DFT results

1. amorphous SiO2 surface with an OH density of 4.1 nm⁻², WF6 adsorbed on a full inhibitor layer of acetic acid (bound by AcOH + OH* → C2H3O2* + H2O; 3.4 per nm²), less one molecule per cell,, lateral cell area 1.45 nm², under 10 Pa of gas: transition-state theory on r2SCAN+rVV10 (remark: not checked against measurements; one patch of a glass that a learned potential made; the slab has a lower form; with estimated vibrations) log10 of the equilibrium fractional coverage by the intact molecule, ignoring reactions (400 °C) -9.5